Computed values

Crystal  Space group  System  Method  Remark  Result
tetragonal germanium dioxide  -  tin on the germanium site, neutral point defects, number density 1·10²⁰ cm⁻³  r2SCAN + T-matrix and Boltzmann transport  this method missed its lab check  average phonon-defect scattering rate at 1.5 THz due to the mass difference only 0.070 ns⁻¹; average phonon-defect scattering rate at 2 THz due to the mass difference only 0.24 ns⁻¹; average phonon-defect scattering rate at 3 THz due to the mass difference only 1.9 ns⁻¹; average phonon-defect scattering rate at 4 THz due to the mass difference only 15 ns⁻¹; average phonon-defect scattering rate at 6 THz due to the mass difference only 26 ns⁻¹; average phonon-defect scattering rate at 8 THz due to the mass difference only 16 ns⁻¹
amorphous Ga2O3  -  Ga atom (neighbours O at 1.82, 1.85, 1.90, 1.92 and 2.25 Å; nearest metal Ga at 2.82 Å; 4.59 Å from the defect) at an O vacancy (charge +1; the missing O was bonded to 3 Ga; nearest metals Ga at 1.9 Å, Ga at 2.2 Å, Ga at 2.6 Å, Ga at 2.7 Å and Ga at 2.9 Å)  HSE06 on r2SCAN geometries  a learned potential made the glass; this form is never the stable one in HSE06  Ns↑ − Ns↓ in the atom's PAW sphere 0.006 electrons; atomic p spin population (PAW sphere) 0.006 electrons; d-projected spin population within the atomic PAW sphere 0.001 electrons
solid PbF2  Fm-3m  etch reaction PbF2(s) + Hacac(g) → PbF(acac)(g) + HF(g)  ωB97M-V//r2SCAN+rVV10  only r2SCAN+rVV10 has a lab check's verdict  overall energy of reaction per atom etched 2.10 eV
zirconia (ZrO2)  Pca21, no. 29  boron in an interstitial position, chemical potentials referenced to the elemental phases  r2SCAN with HSE06 band edges  a lower state may be missing; not checked against measurements  formation energy ΔEf with the Fermi level at the center of the bandgap -0.09 eV; q minimizing the formation energy E_f(q) at EF = Eg/2 above the VBM 3 e